First-principles data

compound & space group & case & method & remark & result \\
\hline
cubic Rb$_2$NbCl$_6$ & Fm-3m & - & rVV10 & - & DOS within ~0.4 eV of E$_F$ 0.795 states/eV per atom \\
NbIr & P4/mmm & W substituting for Nb, 4.17% W & hybrid DFT (HSE06) & - & DOS within ~0.4 eV of E$_F$ 0.430 states/eV per atom \\
monoclinic ScCr$_2$W$_3$ & Cm & - & hybrid DFT (HSE06) & - & DOS within ~0.4 eV of E$_F$ 0.533 states/eV per atom; ΔE$_{mix}$ vs. C2/m ScCr$_5$ and C2/m ScW$_5$ -48.11 meV atom⁻¹ \\
hexagonal VMo$_2$NbSe$_8$ & P-6m2 & chlorine-for-selenium substitution (site 4 of 4), site fraction 1/24 & r²SCAN+D3(BJ) & doubtful: a missing or small moment may come from starting with too little spin, or none & DOS within ~0.4 eV of E$_F$ 0.260 states/eV per atom; spin polarization around the Fermi energy -1.67 %; M$_{tot}$ per cell 3.015 μ_B \\
rhombohedral Pd$_3$Bi$_3$Sb & R-3 & lead-for-bismuth substitution, site fraction 1/12 & DFT (r2SCAN) & - & DOS within ~0.4 eV of E$_F$ 0.445 states/eV per atom \\
cubic Pd$_{16}$Se$_7$ & I-43m & manganese-for-palladium substitution (6-fold site), site fraction 1/32 & r²SCAN+rVV10 & - & DOS within ~0.4 eV of E$_F$ 0.523 states/eV per atom; spin polarization around the Fermi energy 1.39 %; M$_{tot}$ per cell 4.844 μ_B; maximum atom-resolved spin moment 4.361 μ_B \\
orthorhombic Ta$_3$Nb$_4$N$_7$ & Amm2 & oxygen-for-nitrogen substitution (site 1 of 7), dopant: O, 14.3% & HSE12s & - & DOS within ~0.4 eV of E$_F$ 0.139 states/eV per atom \\
tetragonal Zr$_8$Pt$_2$In$_3$Ga$_3$ & I4/mmm & - & hybrid DFT (HSE06) & doubtful: the cells may differ in a second way, such as a distortion that only some of them made, so their differences needn't come from the stated change & DOS within ~0.4 eV of E$_F$ 0.520 states/eV per atom; ΔE$_{mix}$ vs. P4/mmm Zr$_4$PtIn$_3$ and P4/mmm Zr$_4$PtGa$_3$ 22.03 meV atom⁻¹ \\
tetragonal AgCu$_6$ & I4/mmm & indium-for-silver substitution, site fraction 1/5 & DFT-PBEsol & - & DOS within ~0.4 eV of E$_F$ 0.298 states/eV per atom \\
tetragonal Sr$_4$PdAu$_7$Sn$_2$Ge$_6$ & I-42m & - & DFT-PBEsol & - & DOS within ~0.4 eV of E$_F$ 0.423 states/eV per atom; ΔE$_{mix}$ vs. P-4m2 Sr$_2$Pd$_4$SnGe$_3$ and P-4m2 Sr$_2$Au$_4$SnGe$_3$ -0.627 meV atom⁻¹ \\
GdMnSb2O8 & P2 & - & DFT-PBEsol & - & DOS within ~0.4 eV of E$_F$ 0.120 states/eV per atom; spin polarization around the Fermi energy 99.73 %; highest Γ-point phonon frequency of the simulation cell 688.0 cm^-1; maximum atom-resolved spin moment 6.837 μ_B \\
tetragonal La$_2$Pd$_2$Pb & P4/mbm & gold-for-palladium substitution, site fraction 1/12 & AM05 & - & DOS within ~0.4 eV of E$_F$ 0.608 states/eV per atom \\
trigonal Sc$_3$Ir$_2$Co & P-3m1 & zirconium-for-scandium substitution (next to 1 Co and 7 Ir), dopant: Zr, 16.7% & DFT-PBEsol & - & DOS within ~0.4 eV of E$_F$ 0.440 states/eV per atom; M$_{tot}$ per cell 1.344 μ_B; maximum atom-resolved spin moment 0.860 μ_B \\
trigonal Sr$_3$NbAl$_2$O$_9$ & P-3m1 & lanthanum-for-strontium substitution (site 2 of 2), dopant: La, 16.7% & HSE12s & - & DOS within ~0.4 eV of E$_F$ 0.248 states/eV per atom \\
tetragonal La$_5$Zn$_2$Sn & I4/mcm & copper-for-zinc substitution, site fraction 1/8 & WC & - & DOS within ~0.4 eV of E$_F$ 1.254 states/eV per atom \\
cubic TiPtCu$_4$ & F-43m & palladium-for-platinum substitution, dopant: Pd, 12.5% & DFT (r2SCAN) & - & DOS within ~0.4 eV of E$_F$ 0.480 states/eV per atom \\